Simulation summary

- LaIrGe3 (1 0 1) (space group I4mm), terminated by a half-occupied layer of La, with Ge beneath: r2SCAN E_vac − E_F 3.21 eV
- wurtzite-stannite Cu2MgSiSe4, Cu vacancy (V(Cu)), growth conditions giving the lowest defect formation energy: r2SCAN with HSE06 band edges defect formation energy at the valence band maximum (q = 0) 0.92 eV, defect formation energy at the valence band maximum (q = -1) 1.03 eV
- Ni3Si0.5Ga0.5 (space group Pm-3m), chemically disordered alloy: r2SCAN mixing enthalpy ΔH_mix 0.4 meV per atom, interaction parameter Ω 0.006 eV per shared site, net spin magnetic moment per atom 0.16 μB/atom, crystal density 8.70 g/cm^3, relative excess volume V^E/V_Vegard 0.0 %
- TmAgSe2 (space group P212121): r2SCAN with HSE06 band edges n-type doping limit below the CBM 1.23 eV